{"compound": "CaPtSi", "space_group": "P213", "system": "(110) face", "method": "r²SCAN", "surface energy [J m⁻²]": 1.22}